Simulation summary

## scheelite-type KTcO4 [I41/a], (110) surface, ending in O over O
r2SCAN results
E_surf: 0.25 J/m2

## Ba2P7Br (001) [P21/m, No. 11], P termination above P and Ba
r²SCAN+rVV10 results
E_surf: 0.38 J/m2

## intermetallic Y5PtBi2 (100) [Pnma, No. 62], Y termination above Y and 2 Bi
r²SCAN+rVV10 results
E_surf: 1.11 J/m2

## LaRuBN (001) [P4/nmm, No. 129], N termination above La
r2SCAN results
E_surf: 0.88 J/m2

## HoBi2O4Br (001) [P4/mmm, No. 123], a half layer of Br termination above Bi
r2SCAN results
E_surf: 0.36 J/m2

## DyCuSi (dysprosium copper silicide) [P63/mmc, No. 194], (10-10) surface plane, a half layer of Dy termination above CuSi
r2SCAN results
E_surf: 1.96 J/m2

## Sc3FeSi3 (scandium iron silicide) [C2/m, No. 12], (20-1) surface plane, Sc termination above Sc2Si
r2SCAN results
E_surf: 1.25 J/m2

## Ruddlesden-Popper SrLa2Al2O7 [I4/mmm], (101) surface, ending in half a plane of Sr over O
r2SCAN results
E_surf: 1.44 J/m2